{"compound": "Ni3Na2O5", "space_group": "No. 2", "method": "r2SCAN+U+rVV10", "mean atomic volume [Å³/atom]": 9.5}
{"compound": "ZnSb2F8", "space_group": "No. 12", "method": "r²SCAN", "mean atomic volume [Å³/atom]": 14.6}
{"compound": "GaPr3O6", "space_group": "No. 36", "method": "r²SCAN", "mean atomic volume [Å³/atom]": 15.3}
{"compound": "Y3C2", "space_group": "No. 70", "method": "r2SCAN+rVV10", "mean atomic volume [Å³/atom]": 20.3}